Calculated properties

Crystal, Space group, System, Method, Remark, Result
ZrFeCo4, F-43m, -3.6% biaxial strain in the (001) plane, DFT-LDA, -, strain energy per atom 34.46 meV per atom; mean biaxial stress (tension positive) -13.34 GPa
BaCr2O5, Pmmn, -, HSE06 hybrid DFT, -, length of lattice vector a 3.949 angstrom; b lattice parameter 10.23 angstrom; c lattice constant 5.624 angstrom; density 4.696 g cm⁻³; mean nearest-neighbor separation 1.849 angstrom; d_min(O–first shell) 1.659 angstrom
Sc2SbS, R-3m, -, vdW-DF3-opt1, -, cell volume per atom 20.6 Å³ per atom
BaPb2, P6/mmm, -, PET-OMat-S (machine-learned potential), -, cell volume per atom 40.5 Å³ per atom
CuAg3Cd2Ge2S2Te6, P1, -, PBE0, -, calculated energy band gap 1.35 eV
TiNbF6, Fm-3m, -, r2SCAN+SOC, doubtful, magnetic moment per atom 0.02 μB per atom
CsRbIrCl4Br2, I-4m2, +3.6% biaxial strain in the (001) plane, r2SCAN meta-GGA, -, cell volume per atom 31.0 Å³ per atom
Cu2MnGa, Fm-3m, -, r2SCAN meta-GGA, -, E_f -0.15 eV per atom
Sr2CdO2I2, C2/m, -, DFT (PBEsol), -, avg. NN distance at the Cd site (2 neighbors) 2.058 angstrom
La2Rh, R-3m, -, HSE06 hybrid DFT, -, density of states N(E) averaged over approximately E_F ± 0.2 eV 0.827 states/eV per atom; mean Fermi speed 4.584 10⁵ m/s
YScZnIn, P4/nmm, -, r2SCAN+SOC, -, density of states N(E) averaged over approximately E_F ± 0.4 eV 0.607 states/eV per atom
CrFe2Ni5, I4/mmm, -, SCAN+rVV10, -, magnetic moment per atom 1.40 μB per atom
Hg3STe2, P1, -, r2SCAN meta-GGA, -, hole eff. mass (directional harmonic avg.) 0.716 mₑ
Mg7Se5Te2, R3m, +1% axial strain in the [11-20] direction, PET-OMat-S (machine-learned potential), -, cell volume per atom 29.1 Å³ per atom
Zr2TiV6Mn3, Immm, +1% axial strain in the [001] direction, BLYP, -, calculated energy band gap 0.00 eV
C2H6Cl5TaTe, Cmc2_1, -, r2SCAN+D3(BJ), -, calculated energy band gap 2.06 eV